Calculated properties

| crystal | space group | case | observed | method | result |
|---|---|---|---|---|---|
| LiAuSb | F-43m | +3% uniaxial strain along [110], other dimensions held | - | DFT-r2SCAN | density of states at the Fermi level 0.423 states/eV per atom; Fermi-surface average of vF 7.970 10⁵ m/s; energy relative to the unstrained structure 4.357 meV atom⁻¹; uniaxial stress (+ tensile, − compressive) 2.165 GPa |
| β′-ZnCu | - | - | shear modulus = 36.9 GPa (298 K, Hill average of single-crystal elastic constants, ultrasonic), C11 = 127.9 GPa (beta-brass, single crystal, 298 K, ultrasonic pulsing), C12 = 109.1 GPa (beta-brass, single crystal, 298 K, ultrasonic pulsing); ZnCu (bcc): Young's modulus = 98.067 GPa (polycrystal) | optB88-vdW | average DOS within approximately ±0.2 eV of the Fermi level 0.252 states/eV per atom; Fermi-surface average of vF 13.69 10⁵ m/s; GH 26.53 GPa; Young's modulus (Voigt–Reuss–Hill average) 73.69 GPa; single-crystal elastic constant C11 114.6 GPa; single-crystal elastic constant C12 108.3 GPa |
| CaBaO2 | P-6m2 | - | - | rigid-ion Morse (force field) | GH 35.22 GPa; Young's modulus (Voigt–Reuss–Hill average) 91.62 GPa; single-crystal elastic constant C11 110.0 GPa; single-crystal elastic constant C12 56.19 GPa; single-crystal elastic constant C13 41.95 GPa; single-crystal elastic constant C33 206.4 GPa |
| InScS2Se | P2/m | on the lattice of ScGaS2Se | - | r²SCAN+rVV10 | average DOS within approximately ±0.2 eV of the Fermi level 0.049 states/eV per atom |
| Al3InNAs3 | Cm | - | - | DFT-PBE | average volume per atom 21.6 Å^3/atom |
| SnHgCu2O4 | I-42m | - | - | DFT-PBEsol | formation energy from the elements -0.68 eV atom⁻¹ |
| InGa5Te6 | - | sheet, -1.2% biaxial strain in its plane | - | PBE0@PBE | calculated energy gap 2.71 eV |
| SnHfCa2O6 | Amm2 | - | - | DFT-PBEsol | average volume per atom 13.4 Å^3/atom |